First-principles data

Compound  Symmetry  System  Theory  Result
Rb3GdBr6  C2, No. 5  -  r²SCAN+rVV10  atomic volume 43.1 A^3/atom
Gd2TiO5  Pnma  -  HSE06 hybrid DFT  calculated smallest direct band-gap energy Eg,dir 5.26 eV
Cu3TaTe4  P-43m  (110) surface, sites: 1  RPA, on RPBE's structures  CO adsorption energy E_ads calculated within the random-phase approximation (RPA) -1.05 eV
Ti2FePd9  P4/mmm, No. 123  -  r2SCAN meta-GGA  magnetic moment per atom 0.00 μ_B/atom